Formula, System, Theory, Remark, Result
(111)-oriented Si surface capped with H atoms, "reaction Cl(g) + H* → HCl(g) (abstraction by a radical) at a surface Si atom, 1.15 nm² cell", HSE06-D3(BJ)//r²SCAN+rVV10 with a ωB97M-V cluster correction, "r2SCAN+rVV10 missed its lab check on barriers; a lower path may exist; a state is metallic, and so sensitive to the k-mesh; its electronic state is in doubt; other bonds change too; the surface has already gained unpaired spins", intrinsic activation energy (adsorbed state to transition state) 1.02 eV
a-SiO2 (4.1 OH/nm²), "reaction (O)2Si(OEt)2* + H2O → (O)2Si(OH)(OEt)* + EtOH (co-reactant's ligand exchange; following O-H* + Si(OEt)4 → O-Si(OEt)3* + EtOH and then O-H* + O-Si(OEt)3* → (O)2Si(OEt)2* + EtOH; the grafted Si is bonded to two O of the surface), 1.45 nm² cell", HSE06-D3(BJ)//r²SCAN+rVV10, r2SCAN+rVV10 missed its lab check on barriers; one patch of a glass that a learned potential made, intrinsic activation energy (adsorbed state to transition state) 1.29 eV; ΔE_TS (vs. separated reactants) 0.82 eV; transition-state energy relative to the adsorbed products 1.29 eV
clean GaP(110), "reaction Be (adatom) + Ga (top layer) → Be (top layer) + Ga (adatom) (an adatom's exchange into the top layer), 1.25 nm² cell", r²SCAN+rVV10, not checked against measurements, E_a 0.43 eV; barrier for the reverse reaction 1.71 eV
monoclinic HfO2(-111) with hydroxyl coverages of 2.3 OH/nm² (terminal) and 2.3 OH/nm² (bridging), "reaction O-H* + FeCp2 → O-Fe(C5H5)* + CpH (first ligand exchange), 1.31 nm² cell", r²SCAN+rVV10, this method missed its lab check on barriers; a spin crossing wasn't calculated; its electronic state is in doubt; the path was followed in a higher electronic state, "ΔE‡ (from the adsorbed state) 2.09 eV; energy of the transition state above the separated reactants 1.23 eV; barrier for the back reaction of the adsorbed products 0.57 eV; energetic span of the reaction path, desorption included (largest rise from any state to a later one) 2.09 eV"